crystal; system; method; remark; contact hyperfine parameter for O-17 [MHz]; principal ¹⁷O HFCC (smallest in magnitude) [MHz]; intermediate-magnitude principal component of the oxygen-17 hyperfine interaction [MHz]; oxygen-17 principal hyperfine parameter A of largest magnitude [MHz]
amorphous Ga-Zn oxide (Ga:Zn = 1:5); "O atom (neighbours Zn at 1.87 Å (which has 4 O), Zn at 1.93 Å (4 O), Zn at 1.97 Å (4 O); 3.6 Å from the defect) at interstitial H (charge 0; as H on metal; nearest metals Zn at 1.7 Å, Zn at 1.7 Å, Ga at 2.9 Å, Zn at 3.0 Å and Zn at 3.1 Å)"; LAK on r2SCAN geometries; "a learned potential made the glass; the structure isn't a minimum in HSE06; this form is never the stable one in HSE06"; -19.1; -4.0; -4.3; -48.9
a-InGaZnO4 (cooling rate 3 K/ps); "O atom (neighbours Ga at 1.82 Å (which has 3 O), Ga at 1.85 Å (4 O), In at 2.35 Å (5 O); 2.39 Å from the defect) at an O vacancy holding one H (charge 0; as H on metal; the missing O was bonded to 2 In, 1 Ga and 1 Zn; nearest metals Zn at 1.9 Å, Ga at 1.9 Å, In at 2.0 Å, In at 2.4 Å and Zn at 3.2 Å)"; HSE06 on r2SCAN geometries; "not checked against measurements; a learned potential made the glass; it may ionize in a larger cell; this form is never the stable one in HSE06"; -22.2; -11.9; -12.2; -42.3
amorphous In-Ga-Zn oxide (In:Ga:Zn = 1:1:2); "O atom (neighbours Zn at 1.99 Å (which has 4 O), Ga at 2.00 Å (4 O), Zn at 2.09 Å (4 O), In at 2.17 Å (4 O); 2.26 Å from the defect) at an O vacancy (charge +1; the missing O was bonded to 2 In and 1 Ga; nearest metals Ga at 1.8 Å, In at 2.2 Å, In at 2.2 Å, Ga at 3.3 Å and Ga at 3.5 Å)"; HSE06 on r2SCAN geometries; "not checked against measurements; a learned potential made the glass; it may ionize in a larger cell; this form is never the stable one in HSE06"; -94.0; -83.0; -85.0; -115
amorphous InGaO_x (In/Ga = 3/1); "O atom (neighbours Ga at 1.89 Å (which has 3 O), In at 2.22 Å (5 O), In at 2.27 Å (6 O), In at 2.36 Å (5 O); 2.65 Å from the defect) at an O vacancy (charge +1; the missing O was bonded to 3 In and 1 Ga; nearest metals Ga at 1.8 Å, In at 2.3 Å, In at 2.4 Å, In at 3.2 Å and In at 3.7 Å)"; HSE06 on r2SCAN geometries; "not checked against measurements; a learned potential made the glass; it may ionize in a larger cell; this form is never the stable one in HSE06"; -91.0; -80.0; -80.0; -115
amorphous Ga-Zn oxide (Ga:Zn = 1:2); "O atom (neighbours Ga at 1.86 Å (which has 3 O), Zn at 1.98 Å (4 O), Zn at 2.08 Å (4 O), Zn at 2.17 Å (4 O); 3.55 Å from the defect) at an O vacancy holding one H (charge 0; as H on metal; the missing O was bonded to 4 Zn; nearest metals Zn at 1.7 Å, Zn at 2.0 Å, Zn at 2.3 Å, Zn at 2.7 Å and Zn at 3.2 Å)"; r²SCAN; "not checked against measurements; a learned potential made the glass; it may ionize in a larger cell; this form is never the stable one in HSE06"; -53.8; -41.6; -41.7; -78.0
amorphous phase of In-Ga-Zn-O with 2:1:1 cation stoichiometry; "O atom (neighbours Zn at 1.94 Å (which has 4 O), Zn at 1.97 Å (4 O), In at 2.19 Å (5 O), In at 2.32 Å (6 O); 2.53 Å from the defect) at an O vacancy holding two H (charge +1; as two H on metals; the missing O was bonded to 1 In, 1 Ga and 2 Zn; nearest metals In at 1.8 Å, Zn at 2.2 Å, Zn at 2.2 Å, Ga at 2.3 Å and Zn at 3.5 Å)"; HSE06 on r2SCAN geometries; "a learned potential made the glass; the structure isn't a minimum in HSE06; this form is never the stable one in HSE06"; -24.9; -0.3; -1.0; -73.4
amorphous In-Ga-Zn oxide (In:Ga:Zn = 2:3:1); "O atom (neighbours Ga at 1.84 Å (which has 4 O), Ga at 1.85 Å (4 O), In at 2.16 Å (4 O); 2.43 Å from the defect) at an O vacancy (charge +1; the missing O was bonded to 2 In and 1 Ga; nearest metals In at 2.3 Å, In at 2.4 Å, Ga at 2.9 Å, In at 3.0 Å and Zn at 3.4 Å)"; LAK on r2SCAN geometries; "not checked against measurements; a learned potential made the glass; it may ionize in a larger cell; this form is never the stable one in HSE06"; -118; -111; -111; -132
amorphous In-Ga oxide (In:Ga = 1:5); "O atom (neighbours Ga at 1.85 Å (which has 4 O), Ga at 1.90 Å (3 O), Ga at 1.96 Å (5 O); 3.2 Å from the defect) at an O vacancy holding one H (charge 0; as H on metal; the missing O was bonded to 1 In and 3 Ga; nearest metals Ga at 1.9 Å, Ga at 2.1 Å, In at 2.3 Å, Ga at 2.3 Å and In at 3.5 Å)"; HSE06 on r2SCAN geometries; "not checked against measurements; a learned potential made the glass; it may ionize in a larger cell; this form is never the stable one in HSE06"; -113; -104; -104; -130
amorphous InZnO_x (In/Zn = 1/1); "O atom (neighbours Zn at 1.99 Å (which has 4 O), In at 2.22 Å (5 O), In at 2.24 Å (6 O), In at 2.24 Å (6 O); 2.52 Å from the defect) with the most spin in its sphere at interstitial H (charge 0; as H on metal; nearest metals Zn at 1.7 Å, Zn at 1.8 Å, In at 2.4 Å, Zn at 3.2 Å and In at 3.3 Å)"; LAK on r2SCAN geometries; "a learned potential made the glass; the structure isn't a minimum in HSE06; this form is never the stable one in HSE06"; -35.6; -10.2; -10.8; -86.0
amorphous InGaO_x (In/Ga = 2/1); "O atom (neighbours Ga at 1.87 Å (which has 4 O), In at 2.10 Å (3 O), In at 2.22 Å (6 O), In at 2.56 Å (6 O); 4.02 Å from the defect) at an O vacancy holding one H (charge 0; as H on metal; the missing O was bonded to 2 In and 2 Ga; nearest metals Ga at 1.9 Å, Ga at 2.1 Å, In at 2.2 Å, In at 2.6 Å and Ga at 3.4 Å)"; r²SCAN; "not checked against measurements; a learned potential made the glass; it may ionize in a larger cell; this form is never the stable one in HSE06"; -44.3; -35.7; -35.8; -61.5
Ga2O3 in the amorphous phase; "O atom (neighbours Ga at 1.85 Å (which has 4 O), Ga at 1.88 Å (5 O), Ga at 2.12 Å (6 O); 2.18 Å from the defect) at an O vacancy (charge +1; the missing O was bonded to 4 Ga; nearest metals Ga at 1.7 Å, Ga at 2.1 Å, Ga at 2.2 Å, Ga at 2.3 Å and Ga at 3.3 Å)"; LAK on r2SCAN geometries; "not checked against measurements; a learned potential made the glass; this form is never the stable one in HSE06"; -74.6; -62.2; -62.9; -98.6
amorphous InZnO_x (In/Zn = 1/2); "O atom (neighbours Zn at 1.96 Å (which has 4 O), In at 2.13 Å (5 O), Zn at 2.18 Å (5 O), In at 2.20 Å (5 O); 2.79 Å from the defect) at an O vacancy (charge +1; the missing O was bonded to 3 In and 2 Zn; nearest metals Zn at 1.8 Å, In at 2.2 Å, In at 2.4 Å, Zn at 2.5 Å and In at 2.7 Å)"; r²SCAN; "not checked against measurements; a learned potential made the glass; it may ionize in a larger cell; this form is never the stable one in HSE06"; -44.3; -37.5; -37.9; -57.5
amorphous In2O3; "O atom (neighbours In at 2.04 Å (which has 4 O), In at 2.22 Å (6 O), In at 2.29 Å (6 O), In at 2.42 Å (6 O); 3.42 Å from the defect) at an O vacancy (charge +1; the missing O was bonded to 4 In; nearest metals In at 2.0 Å, In at 2.2 Å, In at 2.3 Å, In at 2.7 Å and In at 3.4 Å)"; r²SCAN; "not checked against measurements; a learned potential made the glass; it may ionize in a larger cell; this form is never the stable one in HSE06"; -21.0; -14.4; -14.6; -34.0
amorphous In-Ga-Zn oxide (In:Ga:Zn = 1:3:6); "O atom (neighbours Ga at 1.85 Å (which has 4 O), Zn at 1.89 Å (3 O), Zn at 1.99 Å (4 O); 3.27 Å from the defect) at an O vacancy (charge +1; the missing O was bonded to 4 Zn; nearest metals Zn at 1.9 Å, Zn at 2.0 Å, Zn at 2.8 Å, Zn at 2.9 Å and Zn at 3.2 Å)"; LAK on r2SCAN geometries; "not checked against measurements; a learned potential made the glass; this form is never the stable one in HSE06"; -34.1; -27.9; -28.0; -46.5
amorphous In-Ga-Zn oxide (In:Ga:Zn = 4:1:1); "O atom (neighbours In at 2.08 Å (which has 4 O), In at 2.11 Å (6 O), Zn at 2.11 Å (4 O), In at 2.25 Å (6 O); 2.93 Å from the defect) at an O vacancy holding one H (charge 0; as H on metal; the missing O was bonded to 3 In and 1 Ga; nearest metals In at 1.8 Å, In at 1.9 Å, In at 2.5 Å, In at 3.3 Å and In at 3.4 Å)"; HSE06 on r2SCAN geometries; "not checked against measurements; a learned potential made the glass; it may ionize in a larger cell; this form is never the stable one in HSE06"; -68.0; -52.0; -52.0; -100
amorphous GaZnO_x (Ga/Zn = 1/1); "O atom (neighbours Ga at 1.83 Å (which has 4 O), Zn at 1.88 Å (3 O), Zn at 2.02 Å (4 O); 2.81 Å from the defect) at an O vacancy (charge +1; the missing O was bonded to 2 Ga and 1 Zn; nearest metals Zn at 1.5 Å, Ga at 1.8 Å, Ga at 3.0 Å, Ga at 3.1 Å and Ga at 3.3 Å)"; LAK on r2SCAN geometries; "not checked against measurements; a learned potential made the glass; this form is never the stable one in HSE06"; -91.0; -74.0; -75.0; -126
amorphous phase of In-Ga-Zn-O with 1:3:2 cation stoichiometry; "O atom (neighbours Ga at 1.87 Å (which has 3 O), Ga at 1.88 Å (4 O), In at 2.16 Å (5 O); 2.95 Å from the defect) at an O vacancy holding one H (charge 0; as H on metal; the missing O was bonded to 3 Ga; nearest metals Ga at 1.9 Å, Ga at 1.9 Å, Ga at 2.5 Å, Ga at 3.3 Å and Ga at 3.3 Å)"; r²SCAN; "not checked against measurements; a learned potential made the glass; this form is never the stable one in HSE06"; -82.0; -64.0; -65.0; -115
amorphous In-Ga oxide (In:Ga = 1:2); "O atom (neighbours Ga at 1.86 Å (which has 5 O), Ga at 1.90 Å (5 O), In at 2.12 Å (4 O); 3.18 Å from the defect) at an O vacancy (charge +1; the missing O was bonded to 1 In and 3 Ga; nearest metals In at 2.0 Å, Ga at 2.1 Å, Ga at 2.2 Å, Ga at 2.4 Å and Ga at 3.1 Å)"; r²SCAN; "not checked against measurements; a learned potential made the glass; this form is never the stable one in HSE06"; -86.0; -74.0; -74.0; -110
amorphous InGaO_x (In/Ga = 1/1); "O atom (neighbours Ga at 1.81 Å (which has 3 O), Ga at 1.96 Å (5 O), In at 2.19 Å (5 O); 3.11 Å from the defect) at an O vacancy (charge +1; the missing O was bonded to 1 In and 2 Ga; nearest metals Ga at 1.8 Å, Ga at 1.9 Å, In at 2.3 Å, In at 3.5 Å and Ga at 3.6 Å)"; HSE06 on r2SCAN geometries; "not checked against measurements; a learned potential made the glass; this form is never the stable one in HSE06"; -35.9; -26.2; -26.7; -54.6
amorphous phase of In-Ga-Zn-O with 10:1:1 cation stoichiometry; "O atom (neighbours Ga at 1.84 Å (which has 3 O), In at 2.09 Å (5 O), In at 2.27 Å (6 O); 2.98 Å from the defect) at an O vacancy (charge +1; the missing O was bonded to 2 Ga and 1 Zn; nearest metals Ga at 1.8 Å, Ga at 1.9 Å, Zn at 2.1 Å, Ga at 3.2 Å and In at 3.5 Å)"; HSE06 on r2SCAN geometries; "not checked against measurements; a learned potential made the glass; it may ionize in a larger cell; this form is never the stable one in HSE06"; -45.6; -33.3; -33.4; -70.1
amorphous phase of In-Ga-Zn-O with 1:4:1 cation stoichiometry; "O atom (neighbours Ga at 1.82 Å (which has 3 O), Ga at 1.85 Å (4 O), Zn at 2.10 Å (5 O); 3.15 Å from the defect) at an O vacancy (charge +1; the missing O was bonded to 3 Ga; nearest metals Ga at 1.7 Å, Ga at 1.9 Å, Ga at 2.6 Å, Zn at 3.4 Å and Ga at 3.4 Å)"; r²SCAN; "not checked against measurements; a learned potential made the glass; this form is never the stable one in HSE06"; -17.5; -3.3; -3.6; -45.5
amorphous phase of In-Ga-Zn-O with 2:1:3 cation stoichiometry; "O atom (neighbours Zn at 2.01 Å (which has 4 O), In at 2.10 Å (5 O), In at 2.12 Å (3 O); 2.85 Å from the defect) at an O vacancy (charge +1; the missing O was bonded to 1 In and 2 Zn; nearest metals In at 1.4 Å, Zn at 2.5 Å, Zn at 2.8 Å, In at 3.0 Å and Zn at 3.2 Å)"; HSE06 on r2SCAN geometries; "not checked against measurements; a learned potential made the glass; this form is never the stable one in HSE06"; -70.7; -57.1; -57.6; -97.3
amorphous phase of In-Ga-Zn-O with 5:1:3 cation stoichiometry; "O atom (neighbours Zn at 1.89 Å (which has 4 O), In at 2.05 Å (5 O), In at 2.13 Å (5 O); 2.7 Å from the defect) at an O vacancy (charge +1; the missing O was bonded to 3 In and 1 Zn; nearest metals Zn at 1.8 Å, In at 2.2 Å, In at 2.3 Å, In at 2.5 Å and In at 3.6 Å)"; HSE06 on r2SCAN geometries; "not checked against measurements; a learned potential made the glass; it may ionize in a larger cell; this form is never the stable one in HSE06"; -37.1; -31.8; -32.4; -47.2
amorphous InZnO_x (In/Zn = 2/1); "O atom (neighbours In at 2.16 Å (which has 4 O), In at 2.23 Å (6 O), In at 2.32 Å (6 O), In at 2.34 Å (6 O); 4.51 Å from the defect) at an O vacancy holding one H (charge 0; as H on metal; the missing O was bonded to 4 In; nearest metals In at 2.0 Å, In at 2.2 Å, In at 2.2 Å, In at 2.7 Å and Zn at 3.6 Å)"; LAK on r2SCAN geometries; "not checked against measurements; a learned potential made the glass; it may ionize in a larger cell; this form is never the stable one in HSE06"; -62.6; -49.8; -50.2; -87.8
amorphous In-Ga-Zn oxide (In:Ga:Zn = 5:1:6); "O atom (neighbours Zn at 2.05 Å (which has 4 O), Zn at 2.06 Å (4 O), In at 2.22 Å (5 O), In at 2.28 Å (5 O); H at 2.14 Å; 2.14 Å from the defect) at interstitial H (charge 0; as H on metal; nearest metals Zn at 1.8 Å, Zn at 1.9 Å, In at 2.1 Å, Zn at 2.1 Å and In at 3.2 Å)"; r²SCAN; "a learned potential made the glass; the structure isn't a minimum in HSE06; this form is never the stable one in HSE06"; -55.0; -25.0; -26.0; -113
amorphous In-Zn oxide (In:Zn = 1:5); "O atom (neighbours Zn at 1.95 Å (which has 4 O), Zn at 1.98 Å (4 O), Zn at 2.02 Å (4 O), Zn at 2.03 Å (4 O); 2.31 Å from the defect) at interstitial H (charge 0; as H on metal; nearest metals Zn at 1.7 Å, Zn at 1.7 Å, Zn at 2.4 Å, Zn at 2.7 Å and Zn at 2.8 Å)"; HSE06 on r2SCAN geometries; "a learned potential made the glass; this form is never the stable one in HSE06"; -44.0; -13.0; -13.0; -106
amorphous phase of In-Ga-Zn-O with 1:1:4 cation stoichiometry; "O atom (neighbours Zn at 1.91 Å (which has 3 O), Zn at 1.97 Å (4 O), Zn at 2.01 Å (4 O), Zn at 2.03 Å (3 O); 2.7 Å from the defect) at an O vacancy (charge +1; the missing O was bonded to 4 Zn; nearest metals Zn at 1.9 Å, Zn at 2.1 Å, Zn at 2.3 Å, Zn at 3.1 Å and In at 3.5 Å)"; LAK on r2SCAN geometries; "not checked against measurements; a learned potential made the glass; this form is never the stable one in HSE06"; -94.0; -78.0; -78.0; -126
amorphous In-Ga-Zn oxide (In:Ga:Zn = 3:2:1); "O atom (neighbours Ga at 1.86 Å (which has 3 O), Zn at 1.98 Å (4 O), In at 2.21 Å (6 O), In at 2.23 Å (6 O); 3.27 Å from the defect) at an O vacancy (charge +1; the missing O was bonded to 3 In and 1 Ga; nearest metals Ga at 1.8 Å, In at 2.3 Å, In at 2.6 Å, In at 2.7 Å and In at 3.7 Å)"; r²SCAN; "not checked against measurements; a learned potential made the glass; this form is never the stable one in HSE06"; -31.9; -24.8; -25.0; -45.9
amorphous phase of In-Ga-Zn-O with 3:1:1 cation stoichiometry; "O atom (neighbours Zn at 1.91 Å (which has 4 O), Zn at 1.99 Å (4 O), Zn at 2.08 Å (4 O), In at 2.27 Å (6 O); 2.49 Å from the defect) at an O vacancy holding two H (charge +1; as two H on metals; the missing O was bonded to 1 In and 3 Zn; nearest metals Zn at 2.0 Å, Zn at 2.1 Å, In at 2.2 Å, Zn at 2.8 Å and Zn at 3.3 Å)"; r²SCAN; "a learned potential made the glass; the structure isn't a minimum in HSE06; this form is never the stable one in HSE06"; -17.4; 4.5; 4.9; -61.6
amorphous phase of In-Ga-Zn-O with 3:1:2 cation stoichiometry; "O atom (neighbours Zn at 2.12 Å (which has 5 O), In at 2.14 Å (6 O), In at 2.23 Å (4 O), In at 2.25 Å (6 O); 3.32 Å from the defect) at an O vacancy (charge +1; the missing O was bonded to 2 In, 1 Ga and 1 Zn; nearest metals In at 1.7 Å, In at 1.9 Å, Ga at 2.2 Å, Zn at 3.0 Å and Ga at 3.4 Å)"; HSE06 on r2SCAN geometries; "not checked against measurements; a learned potential made the glass; it may ionize in a larger cell; this form is never the stable one in HSE06"; -43.0; -34.2; -34.5; -60.4